* 1T-hafnium ditelluride (P-3m1), Sb at the Hf position (SbHf), 1 of 9 replaced: DFT (LDA) (remark: doubtful) D(E) averaged from about 0.4 eV below to about 0.4 eV above EF 0.270 states/eV per atom
* Sr3Ag3Zn8 (C2/m), Al at the Zn position (AlZn) (5-fold site), 1 of 16 replaced: DFT-HSE06 energy of substitution -0.07 eV
* Pd5Zn2Si (Pbam): DFT-PBEsol (remark: without LO-TO splitting) highest phonon wavenumber at q = 0 (without LO–TO splitting) 353 1/cm
* Fe3B4 (Immm), (0 1 0) facet, slab thickness = 5.9 Å: DFT-r2SCAN D(E) averaged from about 0.2 eV below to about 0.2 eV above EF 0.377 states/eV per atom, spin polarization P close to the Fermi level -35.57 %, maximum spin magnetic moment on a single atom 1.805 μB
* ordered CdS0.5Se0.5 (I-42d), (1 1 0) facet, slab thickness = 8.4 Å: DFT-PBEsol surface formation energy 0.37 J/m²
* RbNaMgCdBi2 (Pmm2): PET-MAD-S 1.6 (machine-learned potential) isotropic shear modulus μ (Hill approximation) 11.45 GPa, Hill Young's modulus EH 28.84 GPa, mixing energy relative to RbNaMg2Bi2 and RbNaCd2Bi2 in the P4mm structure -6.927 meV/atom, isotropic Poisson ratio (VRH) 0.259, longitudinal sound velocity vl (polycrystalline) 2.540 km s⁻¹, S-wave velocity of the polycrystalline material 1.449 km s⁻¹
* C3N2H4I (C2/m): HSE06+D3 theoretical direct gap Eg,dir 3.865 eV
* ordered HgS0.5Se0.5 (I-42d): r2SCAN+rVV10 V/N 27.2 Å³ per atom
* MgZn3Si4N8 (C2): PET-OMat-S+D3(BJ) (machine-learned potential) S-wave velocity of the polycrystalline material 5.040 km s⁻¹, θD from elastic constants 765.0 K
* LiScPdGe (F-43m), Lu at the Sc position (LuSc), 12.5% Lu-doped: CAM-B3LYP (remark: doubtful: differences from other cells or methods may come from unequal k-meshes, smearings or other settings) theoretical maximum bandgap in the neighbourhood of the Fermi energy 2.854 eV, theoretical energy separation between the highest filled and lowest empty states 2.854 eV
* LiLuSTe (P3m1), (11-20) facet, slab thickness = 10.2 Å: DFT-r2SCAN surface formation energy 0.62 J/m²
* Mg2ZnO3 (Ama2), (010) surface, 11.9 Å film: HISS valence band maximum below the vacuum level 7.21 eV
* InGa2AlS6 (C2/c), (0 0 1) facet, slab thickness = 6.2 Å: DFT-HSE06 surface formation energy 0.30 J/m²
* Ti2Pt2S6TeSe (P1): r2SCAN+D3(BJ) formation energy -0.95 eV atom⁻¹
* MnFeGe (Pnma), Si at the Ge position (SiGe), 25% Si-doped: HISS D(E) averaged from about 0.4 eV below to about 0.4 eV above EF 0.279 states/eV per atom, spin polarization P close to the Fermi level -5.59 %, net μ_spin per cell 22.89 μB, maximum spin magnetic moment on a single atom 3.777 μB
* M'-type lutetium tantalate: DFT-HSE06 theoretical maximum bandgap in the neighbourhood of the Fermi energy 5.737 eV, theoretical energy separation between the highest filled and lowest empty states 5.737 eV
* Hf3RuPd2 (P4/mmm): PET-OMat-S (machine-learned potential) B0 159 GPa
* Sc2IrInO8 (Cmmm), neutral O monovacancy (VO) (next to 1 In and 2 Sc), vs. pure elements, 24 atoms/cell: DFT (LDA) (remark: doubtful: it includes the strain energy of another functional's geometry) formation energy 1.59 eV
* Fe2Ir3 (R-3m), (10-11) surface, 6.9 Å film: DFT-r2SCAN magnetization M 1.42 μB/atom
* Ag3BiO4 (P-43n): DFT-r2SCAN B0 117 GPa
* CsLi2Sb (Pmmn), neutral Sb vacancy, 32-atom cell: DFT-r2SCAN theoretical maximum bandgap in the neighbourhood of the Fermi energy 0.534 eV, theoretical energy separation between the highest filled and lowest empty states 0.000 eV
* Cs2MgZnTl2F8 (Amm2): DFT-PBEsol me* 0.59 mₑ
* Sc7As2Te2 (Imm2), neutral Te vacancy (7-fold site), 33-atom cell, from the pure elements: DFT-PBEsol formation energy 3.78 eV
* SnSi3C2Ge2 (Fmm2): DFT-PBEsol V/N 16.3 Å³ per atom
* Li4HF3 (Pm-3m), O at the F position (OF), 1 of 12 replaced: DFT-r2SCAN net μ_spin per cell 1 μB, maximum spin magnetic moment on a single atom 0.586 μB
* chalcopyrite cadmium germanium phosphide (I-42d), Pd at the Ge position (PdGe), 25% Pd-doped: DFT-r2SCAN unit-cell edge length c 10.94 Å, average distance from the impurity site to the 4 nearest atoms 2.315 Å, change in cell volume per atom -0.621 %
* SrHN (Cmcm), (0 0 1) facet, slab thickness = 16.3 Å: DFT (LDA) valence band maximum below the vacuum level 3.00 eV
* Hf8Ti4Os3Ru (I4/mmm): DFT-PBEsol formation energy -0.27 eV atom⁻¹
* TiAu4 (C2/m), Pb at the Ti position (PbTi), 1 of 6 replaced: DFT-r2SCAN lattice parameter a 9.271 Å, lattice constant b 4.038 Å, unit-cell edge length c 6.585 Å, average distance from the impurity site to the 12 nearest atoms 3.000 Å, change in cell volume per atom 2.656 %
* LaPdGa (P-6m2): MACE-MPA-0 (machine-learned potential) elastic modulus C44 25.35 GPa, isotropic Poisson ratio (VRH) 0.398
* α-sodium monouranate, (1 0 0) facet, slab thickness = 14.2 Å: MS0 (remark: doubtful: it includes the strain energy of another functional's geometry) surface formation energy 0.55 J/m²
* In6GaAs2PSb4 (Cm): DFT-PBEsol mixing energy relative to In6GaAs3Sb4 and In6GaP3Sb4 in the Cm structure -1.513 meV/atom